amorphous HfO2 with 6.7 OH per nm², reaction O-H* + Y(MeCp)3 → O-Y(MeCp)2* + MeCpH (Y(MeCp)3 = tris(methylcyclopentadienyl)yttrium) at a full inhibitor layer of butanethiol (bound by BuSH + OH* → C4H9S* + H2O; 3.3 per nm²), less one molecule per cell,, 1.19 nm² cell, gas at 10 Pa
functional: transition-state theory on HSE06-D3(BJ)//r2SCAN+rVV10
remark: not checked against measurements; one patch of a glass that a learned potential made; the separated products may be too high; with estimated vibrations
Arrhenius activation energy of the gaseous product's desorption step, 250 °C: 0.74 eV
base-10 logarithm of the product desorption rate constant in s⁻¹ at 250 °C: 9.9